Computed values

La5Si2Te (Fmmm, no. 69), neutral Si-on-Te antisite defect, simulation box of 32 atoms; HSE06 hybrid DFT; average DOS within approximately ±0.4 eV of the Fermi level: 0.862 states/eV per atom
Ti2Ru2NiAl (P3m1, no. 156), neutral Ru monovacancy (next to 2 Al, 3 Ni, 3 Ru and 6 Ti), simulation box of 36 atoms; HSE03; average DOS within approximately ±0.4 eV of the Fermi level: 0.611 states/eV per atom
NbVW2 (F-43m); LAK; average DOS within approximately ±0.4 eV of the Fermi level: 0.867 states/eV per atom
Sr2IrAuIn4 (Amm2, no. 38), neutral In-on-Au antisite defect, simulation box of 32 atoms; LAK; average DOS within approximately ±0.4 eV of the Fermi level: 0.426 states/eV per atom
In6ReO12 (R-3, no. 148), neutral O monovacancy (3-fold site), simulation box of 38 atoms; DFT (PBEsol) (remark: doubtful: the moment doesn't fit the electron count, so bands are partly filled on this k-mesh); average DOS within approximately ±0.4 eV of the Fermi level: 0.189 states/eV per atom; DOS spin polarization near EF: 55.29 %; net spin magnetisation per cell: 3.567 μ_B; largest local spin magnetic moment μ_spin: 1.263 μ_B
Ba2Pd3AgIn4 (C222, no. 21), neutral Pd monovacancy (4-fold site), simulation box of 30 atoms; DFT-LDA; average DOS within approximately ±0.4 eV of the Fermi level: 0.616 states/eV per atom
ScZr4N4 (I4/m, no. 87), O substituting for N, 1 of 16 replaced; HSE06 hybrid DFT; average DOS within approximately ±0.4 eV of the Fermi level: 0.304 states/eV per atom
Ti3Ga2O (P4_132, no. 213), Pb substituting for Ga, 1 of 8 replaced; vdW-DF2; average DOS within approximately ±0.4 eV of the Fermi level: 0.453 states/eV per atom
Sr2MgCu3As4 (P-4m2, no. 115); HSE12; average DOS within approximately ±0.4 eV of the Fermi level: 0.084 states/eV per atom
Ba4Sr4Ca5 (I4/m, no. 87); vdW-DF2; average DOS within approximately ±0.4 eV of the Fermi level: 1.662 states/eV per atom
rock-salt indium monoarsenide; PBEsol+D3; average DOS within approximately ±0.4 eV of the Fermi level: 0.506 states/eV per atom
Hf5In2 (P-1, no. 2); r2SCAN meta-GGA; average DOS within approximately ±0.4 eV of the Fermi level: 0.869 states/eV per atom
L12 Pt3Ag (Pm-3m, no. 221); r2SCAN meta-GGA; average DOS within approximately ±0.4 eV of the Fermi level: 0.827 states/eV per atom
CaAu6Zn6 (P6/mmm), neutral Zn-on-Au antisite (14-fold site), 39-atom cell; r2SCAN meta-GGA; average DOS within approximately ±0.4 eV of the Fermi level: 0.312 states/eV per atom
Sr2Cu4Ga3Sn (P-4m2, no. 115), neutral Cu monovacancy (site 3 of 3), simulation box of 30 atoms; SOGGA; average DOS within approximately ±0.4 eV of the Fermi level: 0.475 states/eV per atom
Pd12Zn3Bi (P4/mmm, no. 123); r2SCAN+SOC; average DOS within approximately ±0.4 eV of the Fermi level: 0.733 states/eV per atom
SrAg2GeSi (I4mm, no. 107), As substituting for Si, 1 of 5 replaced; HSE03; average DOS within approximately ±0.4 eV of the Fermi level: 0.263 states/eV per atom
SrHfCu4Al2 (P-6m2, no. 187), Zn substituting for Cu (7-fold site), 1 of 16 replaced; HSE06 hybrid DFT; average DOS within approximately ±0.4 eV of the Fermi level: 0.328 states/eV per atom
La3Cu2Al3 (P2_1/m, no. 11), Zn substituting for Al (9-fold site), 1 of 12 replaced; SOGGA; average DOS within approximately ±0.4 eV of the Fermi level: 0.798 states/eV per atom
Y4O (Pm-3m, no. 221), neutral O monovacancy, simulation box of 35 atoms; r2SCAN meta-GGA; average DOS within approximately ±0.4 eV of the Fermi level: 1.128 states/eV per atom
D019 MoIr3, Zn substituting for Ir, 1 of 18 replaced; r2SCAN meta-GGA; average DOS within approximately ±0.4 eV of the Fermi level: 0.626 states/eV per atom
Pd7Au6Sn3 (P4/mmm), neutral C interstitial, 32-atom cell; r2SCAN meta-GGA; average DOS within approximately ±0.4 eV of the Fermi level: 0.342 states/eV per atom
Sc2WBiO8 (Cmmm, no. 65), neutral Sc monovacancy, simulation box of 24 atoms; mBEEF; average DOS within approximately ±0.4 eV of the Fermi level: 0.472 states/eV per atom
ScAlGe (P4/nmm, no. 129), Hf substituting for Sc, 1 of 8 replaced; MS-B86bl; average DOS within approximately ±0.4 eV of the Fermi level: 0.455 states/eV per atom